CuSc (space group Cmcm, orthorhombic) by r2SCAN → bare intraband plasma frequency ħω_p 3.52 eV, lowest bare plasma energy over all polarisations 2.83 eV, lowest volume plasmon energy E_p 13.03 eV, −ε′/ε″ (633 nm) 0.81, fraction of incident sunlight absorbed by an opaque specimen 39 %, daylight transmittance of a 10 nm film 42 %
ordered AlSb₀.₅As₀.₅ (space group I4̄2d, tetragonal) by r2SCAN+rVV10 → formation energy relative to the convex hull 19 meV/atom, energy of cohesion 3.74 eV atom⁻¹, calculated density 4.04 g/cm³, ΔE_f with SOC -0.403 eV atom⁻¹
LiBO2 (space group I-42d) by r2SCAN → shear modulus 121 GPa, elastic modulus 294 GPa, Poisson ratio 0.22, calculated density 2.90 g/cm³, bulk modulus under hydrostatic loading 172 GPa, elastic anisotropy index Aᵁ 1.0; vs measured: LiBO2 (phase not stated): density = 2.18 g/cm³ (298 K, monoclinic)
Sn₃Ga₃Au₄ (space group P3m1, trigonal) by r2SCAN → plasma energy ħω_p 5.67 eV, root mean square (RMS) electron velocity on the Fermi surface 8.79 ×10⁵ m/s, electrical resistivity times electron MFP 14.7 ×10⁻¹⁶ Ω m², minimum plasma energy ħω_p 4.87 eV, maximum plasma frequency 6.03 eV, ρλ product along the best axis 12.8 ×10⁻¹⁶ Ω m²
PbTlNaCl₆ (space group P3̄1c, trigonal) by r2SCAN+rVV10 → energy offset between the first and second valence bands 0.00 eV
V2CoPt3 (space group Cmmm) by r2SCAN → density of states at the Fermi energy 0.72 per eV per atom
IrNiLa₂ (space group Amm2, orthorhombic) by r2SCAN → La 5d projected DOS at the Fermi level (states/eV per La atom) 0.63, La 4f projected DOS at the Fermi level (states/eV per La atom) 0.064, Ni 3d projected DOS at the Fermi level (states/eV per Ni atom) 0.24, Ir 5d projected DOS at the Fermi level (states/eV per Ir atom) 0.23
NiSnSe (space group P213) by r2SCAN → shear modulus 54.7 GPa, elastic modulus 138 GPa, Poisson ratio 0.27, calculated density 7.65 g/cm³, bulk modulus under hydrostatic loading 98.2 GPa, elastic anisotropy index Aᵁ 0.13